| Crystal | Space group | Functional | Formation energy per atom [eV/atom] |
|---|---|---|---|
| Ir3YB | Pm-3m | r²SCAN | -0.69 |
| CuTeSe2 | Cm | r2SCAN+rVV10 | 0.01 |
| Pu2K2O7 | C2/c | r²SCAN | -2.60 |
| CuCaP2O7 | P21/c | r2SCAN+U | -2.52 |